Computed values

- Mg4ZnSe5 in I-4: r²SCAN+rVV10 crystal density 3.66 g cm⁻³, cohesive energy (E_coh) 3.56 eV per atom